We ran GGA-PBE on SrAl2ZrO6 [Imm2] (ε_biax = +1.6% in the (001) plane, all other strains zero) and found that its electron effective mass is 1.30 m_e.
We ran GGA-PBEsol on CrVO4-III ((010) plane strained biaxially by +1.6%) (remark: not the ground state) and found that its electron effective mass is 0.97 m_e.
We ran GGA-PBEsol on ZnN4H8Br2 [C2/m] and found that its electron effective mass is 0.57 m_e.
When Cs2Pb2Br3I3 [Pmmm] (at 1 GPa) is calculated with r²SCAN, the electron effective mass is 0.17 m_e.
We ran GGA-PBEsol on MgCr2O4 [I41/amd] and found that its electron effective mass is 0.92 m_e.
When GaB2N2P [Cm] is calculated with mBJ, the electron effective mass is 0.55 m_e.
We ran GGA-PBE on calcite-type CdCO3 and found that its electron effective mass is 0.56 m_e.
We ran r²SCAN on Y2WO6 [Cmce] (at the lattice parameters of Bi2WO6) (remark: doubtful) and found that its electron effective mass is 0.45 m_e.